{"compound": "β-Si3N4(0001) functionalized with NH2 at 6.0/nm² and NH at 6.0/nm²", "system": "band of the antisymmetric C-H stretch of CH3 bonded to N (the higher in wavenumber of 2 such; 3 modes per cell) at the reacting site after the step N-H* + SiMe2(NMe2)2 → N-SiMe(NMe2)2* + CH4, simulation cell of 1.5 nm²", "method": "r2SCAN+rVV10", "remark": "the product may have lower forms", "bond length averaged over the stretching bonds [Å]": 1.092, "Cartesian force constant of the bonded pair projected onto the bond axis [eV/Å²]": 29.9}
{"compound": "baddeleyite-type hafnium(IV) oxide", "system": "Te_O defect, O site, CN = 3 (Hf), d_avg = 2.08 Å, M = 1 μB (q = +3), 0 μB (q = +2), metastable at q = +3", "method": "DFT (r2SCAN)", "remark": "it has rearranged away from the named sites; one charge is never the lowest (negative U)", "ΔQ (+3/+2) [amu^½ Å]": 2.34, "largest shift in atomic position between the relaxed +3 and +2 charge states [Å]": 0.23}
{"compound": "Si in place of one Co atom 3.8 Å below the Co/Si-terminated CoSi2(110) surface", "method": "r2SCAN+rVV10 on rescaled rev-vdW-DF2 geometries", "remark": "the same calculation in rev-vdW-DF2 missed its lab check on pure metals", "E_f(Si_Co) vs. solid Si and FM bulk Co [eV]": 1.86}
{"compound": "Ge–H cleavage of GeH(GeH3)2-H by HF2⁻ (germanium cluster model, aqueous)", "system": "microsolvated by 6 additional H2O, c(etchant) = 1 mol/L, direct path without an adduct", "method": "LC-ωPBE-D3(BJ)/SMD//B3LYP-D4", "remark": "this method missed its lab check; ωB97M-V's barriers for Ge and SiGe are far above those from measured etch rates", "ΔG‡ at 25 °C (maximum rise in G from the reactants or any prior minimum) [kJ/mol]": 136.5, "log10 of the per-bond transition state theory rate in s⁻¹ at 25 °C in 1 M etchant": -11.1}
{"compound": "P42/nmc-phase HfO2 with 3.12% Y and 3.12% Gd cation substitution, compensated by vacancies on 1.56% of the O sites", "system": "cell and ions relaxed to zero stress, single Hf30YGdO63 SQS cell", "method": "DFT (LDA)", "remark": "the same calculation in r2SCAN+rVV10 missed its lab check", "relative energy with respect to the ferroelectric Pca2_1 phase [meV per formula unit]": 26.1}
{"compound": "amorphous In-Zn oxide (In:Zn = 2:1)", "system": "O atom (bonded to 2 In and 2 Zn at 1.95 to 2.32 Å), defect-free, quenched sample 1", "method": "LAK on r2SCAN geometries", "remark": "such values missed their lab check; a learned potential made the glass; the sign means little, as η is near 1", "¹⁷O quadrupole coupling constant (C_Q) [MHz]": 1.67}
{"compound": "pseudomorphic Re film on Pd(111)", "system": "3-monolayer film", "method": "r2SCAN+rVV10", "remark": "the slab's magnetism may be an artefact", "work function [eV]": 5.29, "closest film–substrate contact to Pd, first film layer [Å]": 2.68, "Bader partial charge per atom in the first layer [e]": 0.19, "surface-layer spin moment per atom, magnitude, from Hirshfeld analysis [Bohr magnetons]": 0.00, "ε_d − E_F (top layer) [eV]": -0.70}
{"compound": "exit-channel complex of the gas-phase WOF4 + Zn(C2H5)2 → WO(C2H5)F3 + Zn(C2H5)F ligand exchange", "system": "singlet spin state", "method": "r2SCAN-D4//ωB97X-D3(BJ)", "remark": "not checked against measurements", "relative enthalpy at 298 K (vs. separated reactants) [kJ/mol]": -83.5}